BiNiCe (F-43m); r2SCAN (remark: the magnetic order is undecided); magnetic moment 0.33 Bohr magnetons per atom
RbSrBr3 (Pm-3m); r²SCAN+rVV10; magnetic moment 0.00 Bohr magnetons per atom